transition-state theory on r²SCAN+rVV10 predicts that the reaction MoO2Cl2 → MoO2Cl* + Cl* on H-terminated Ge(100)-(2×1), one H per surface dimer atom (1.28 nm² supercell, gas pressure 10 Pa) (remark: this method missed its lab check on sticking probabilities; a lower path may exist; with estimated vibrations) has a base-10 logarithm of the Arrhenius A factor for reaction from the adsorbed precursor state in s⁻¹ at 250 °C of 12.2 and a base-10 logarithm of the unimolecular rate constant from the adsorbed state in s⁻¹ at 250 °C of -4.5.
ωB97M-V//r²SCAN+rVV10 gives the reaction MoCl5 → MoCl4* + Cl* on a-HfO2 (F coverage: 6.7 nm⁻²) (in-plane cell area 1.19 nm²) (remark: not checked against measurements; one patch of a glass that a learned potential made; the slab has a lower form) a reaction energy with the products still adsorbed and the surface annealed, referenced to the separated reactants of -2.51 eV.
optB88-vdW//r²SCAN+rVV10 gives tris(tert-butoxy)(hydroxy)silane adsorbed on a full inhibitor layer of aniline (bound by aniline → C6H6N* + ½ H2; 2.6 per nm²) on Mo (110), bare (in-plane cell area 1.54 nm²) (remark: not checked against measurements) an adsorption energy of the intact molecule, negative when bound of -1.17 eV.
r²SCAN+rVV10 gives tricarbonyl(trimethylenemethane)ruthenium adsorbed on a full inhibitor layer of butylphosphonic acid (bound by BuPO3H2 + OH* → PC4H10O3* + H2O; 3.8 per nm²) on amorphous-like RuO2 layer on Ru(0001) with 3.8 surface OH per nm² (modelling Ru's native oxide) (in-plane cell area 1.57 nm²) (remark: one patch of a glass that a learned potential made) a shortest H–O distance between the molecule and an inhibitor (H in the molecule, O in the inhibitor) of 2.29 angstrom, a height of the precursor's Ru relative to the undisturbed layer's topmost non-H atom of 1.1 angstrom and a net Bader charge on the adsorbed molecule of -0.01 e.
transition-state theory on r²SCAN+rVV10 predicts that the reaction HfCl4 → HfCl3* + Cl* at a full inhibitor layer of phenylphosphonic acid (bound by PhPO3H2 → PC6H6O3* + ½ H2; 4.7 per nm²) on Cu (111), bare (1.48 nm² supercell, gas pressure 10 Pa) (remark: not checked against measurements; from a constrained structure, not a true saddle; the inhibitors move aside, over an unknown barrier; the top may be a constrained point on the way into the layer; with estimated vibrations) has a base-10 logarithm of the Arrhenius A factor for reaction from the adsorbed precursor state in s⁻¹ at 250 °C of 13.1 and a base-10 logarithm of the unimolecular rate constant from the adsorbed state in s⁻¹ at 250 °C of -15.8.
rev-vdW-DF2//r²SCAN+rVV10 gives the reaction Hf(NMe2)4 → Hf(NMe2)3* + NMe2* (Hf(NMe2)4 = tetrakis(dimethylamido)hafnium) at a full inhibitor layer of (3-aminopropyl)triethoxysilane (bound by APTES → SiC7H18NO2* + C2H5O*; 1.3 per nm²) on W (110), bare (in-plane cell area 1.48 nm²) (remark: not checked against measurements; an unconfirmed saddle; the reference layer relaxed to a lower form) an apparent activation energy relative to the separated reactants of 2.32 eV and an inhibitor-induced shift in transition-state energy (inhibited minus uninhibited surface, each at its best site) of 5.32 eV.
r²SCAN+rVV10 predicts that the reaction C4H7O2* + H2 → nPrCOOH + H* at a full inhibitor layer of butanoic acid (bound by nPrCOOH + OH* → C4H7O2* + H2O; 0.7 per nm²) on methylated amorphous SiO2 as a model for SiOCH, with 2.8 Si–CH3 nm⁻² and 1.4 OH nm⁻² (in-plane cell area 1.45 nm²) (remark: one patch of a glass that a learned potential made; the slab may have a lower form) has a H–Si bond length of the newly formed bond in the product of 1.47 angstrom.
r²SCAN+rVV10 predicts that the reaction Ru(tmm)(CO)3 → Ru(tmm)(CO)2* + CO* (Ru(tmm)(CO)3 = tricarbonyl(trimethylenemethane)ruthenium) at a full inhibitor layer of aniline (bound by aniline → C6H6N* + ½ H2; 3.4 per nm²), less one molecule per cell, on pristine W-terminated WC(0001) surface (in-plane cell area 0.88 nm²) (remark: a spectator ligand has slipped on or left its metal; the layer has a lower form) has a d(Ru–C) of the reacting pair at the TS of 2.73 angstrom and a d(C–W) of the reacting pair at the TS of 2.18 angstrom.
optB88-vdW//r²SCAN+rVV10 predicts that the reaction O-H* + MoO2Cl2 → O-MoO2Cl* + HCl at a full inhibitor layer of pyridine (bound by pyridine → C5H4N* + H*; 2.0 per nm²) on amorphous MoO3, OH coverage 4.1 nm⁻² (native MoOx model) (in-plane cell area 1.46 nm²) (remark: not checked against measurements; one patch of a glass that a learned potential made) has an energy change of reaction from isolated reactants to adsorbed products of -1.08 eV.
transition-state theory on HSE06-D3(BJ)//r²SCAN+rVV10 predicts that MoCl5 adsorbed on a full inhibitor layer of ethanol (bound by EtOH + OH* → C2H5O* + H2O; 3.4 per nm²) on amorphous WO3 with 4.1 OH per nm² (a model of tungsten's native oxide) (1.46 nm² cell, gas at 10 Pa) (remark: not checked against measurements; one patch of a glass that a learned potential made; with estimated vibrations) has a log10 of the equilibrium fractional coverage of the molecular (non-dissociated) precursor state at 400 °C, ignoring its reactions of -5.6.
transition-state theory on r²SCAN+rVV10 predicts that the reaction MoO2(acac)* + H2 → MoHO2* + Hacac on amorphous Ta2O5 carrying chemisorbed O-MoO2(acac)* (from MoO2(acac)2 + O-H*, Hacac eliminated), 4.7 OH per nm² (1.27 nm² supercell, gas pressure 10 Pa) (remark: not checked against measurements; one patch of a glass that a learned potential made; the precursor's own reaction is doubtful; the reference surface relaxed to a lower form; the slab has a lower form) has an Arrhenius activation energy of the reaction from the adsorbed state at 250 °C of 1.37 eV, a base-10 logarithm of the Arrhenius A factor for reaction from the adsorbed precursor state in s⁻¹ at 250 °C of 11.2, a base-10 logarithm of the unimolecular rate constant from the adsorbed state in s⁻¹ at 250 °C of -2.0, a log10 of the reverse rate constant in s⁻¹ at 250 °C of 3.3, an Ea for desorption of the gaseous product (Arrhenius, 250 °C) of 1.55 eV and a log10 of the frequency factor for desorption of the gaseous product in s⁻¹ at 250 °C of 19.2.
transition-state theory on r²SCAN+rVV10 predicts that the reaction [C8H17O3P]H* + HfCl4 → [C8H17O3P]HfCl3* + HCl at a full inhibitor layer of octylphosphonic acid (bound by OctPO3H2 + NH2* → PC8H18O3* + NH3; 4.3 per nm²), less one molecule per cell, on amorphous Si3N4 with 4.3 NH2 and 4.3 NH per 100 Å² of surface (1.16 nm² supercell, gas pressure 10 Pa) (remark: not checked against measurements; a chelated product may be lower; from a constrained structure, not a true saddle; its edge-sharing tetrahedra may be unusually reactive; one patch of a glass that a learned potential made; the reference layer relaxed to a lower form; the separated products may be too high; the slab has a lower form; the top may be a constrained point on the way into the layer; with estimated vibrations) has a common logarithm of the net per-site reaction rate in s⁻¹ at 150 °C, competition from other reactions ignored of 0.1, a common logarithm of the net per-site reaction rate in s⁻¹ at 250 °C, competition from other reactions ignored of -0.1 and a common logarithm of the net per-site reaction rate in s⁻¹ at 350 °C, competition from other reactions ignored of -0.1.